Calculated properties

the reaction COH* → CO* + H* on Co/Si-terminated CoSi(100); harmonic transition-state theory on rev-vdW-DF2 (remark: this method missed its lab check on barriers; the saddle has no imaginary mode on a rigid slab; the saddle is mainly another motion than the bond's breaking); base-10 logarithm of the forward reaction rate constant in s⁻¹ at 200 °C: 11.4; base-10 logarithm of the forward reaction rate constant in s⁻¹ at 300 °C: 11.6; base-10 logarithm of the forward reaction rate constant in s⁻¹ at 400 °C: 11.8; log10 of the reverse rate coefficient in s⁻¹ per surface site at 300 °C, for unit coverages of the reacting species: -4.9
B2H6 adsorbed on the fluorinated α-Al2O3(0001) surface with a bridging F density of 15.3 nm⁻², molecularly adsorbed at 0.73 per nm²; rev-vdW-DF2//r²SCAN+rVV10 (remark: not checked against measurements); binding energy to the surface (negative if bound): -0.20 eV
an O vacancy near the interface of amorphous ZrO2 on amorphous SiO2, 0.3 Å into the amorphous ZrO2 from interface 1, at a site bonded to 1 Si + 1 Zr; r²SCAN (remark: one site in one model; a lower structure may be missing; the same calculation in HSE06 missed its lab check); Et − Ev (+2/0), a-ZrO2: 2.54 eV
zinc-blende ZnS(110), with one H2S for each top Zn, a third of them split into SH and H, reaction S-H* + HfCl4 → S-HfCl3* + HCl (first ligand exchange), cell cross-section 1.22 nm² parallel to the surface; r²SCAN+rVV10 (remark: not checked against measurements); adsorption energy of the reactant before it reacts (negative values mean binding): -1.07 eV; energy change on going from the separated reactants to the separated products: -0.09 eV; energy of the separated products relative to the separated reactants, at the best site found: -0.45 eV; ΔE_rxn from the separated reactants to the adsorbed products, prior to desorption: -0.35 eV; E_des (product): 0.26 eV
gas-phase EI fragmentation H2CN + e⁻ → [CH2]⁺ + N + 2e⁻, parent molecule: methaniminyl radical; CCSD(T)//ωB97X-D3(BJ) (remark: not checked against measurements); reaction threshold energy from thermochemistry at 0 K: 16.64 eV
Ti at the Σ11 (113)[1-10] STGB in bcc Mo, replacing molybdenum 3.8 Å from the grain-boundary plane, one solute atom for every 0.99 nm²; r²SCAN (remark: this method missed its lab check); impurity segregation energy with respect to the substitutional position in bulk Mo (negative = attractive): 0.09 eV
zinc-blende boron arsenide, Ge substitutional on B (GeB); HSE06 + a hydrogenic model with r²SCAN's band mass (remark: this method missed its lab check); (1+/0) level relative to the valence band maximum: 1.78 eV; (1+/0) level's depth below the conduction band minimum: 0.05 eV
a-SiO2 (free OH areal density 1.4 nm⁻²), one impact of a neutral 5 eV H atom, incident along the normal, aimed at a point 0.1 Å from the highest Si atom, on a line that passes 1.28 Å from O at the top and 1.96 Å from H 0.1 Å above the top, slab at 0 K, depths below the host's highest atom, negative above it; r²SCAN molecular dynamics (remark: one trajectory, not a mean; a learned potential made the glass); kinetic energy (KE) of the substrate atoms at a simulation time of 13 fs: 0.42 eV; kinetic energy (KE) of the substrate atoms at a simulation time of 15.2 fs: 0.30 eV; kinetic energy (KE) of the substrate atoms at a simulation time of 17.3 fs: 0.21 eV; kinetic energy (KE) of the substrate atoms at a simulation time of 57.9 fs: 0.27 eV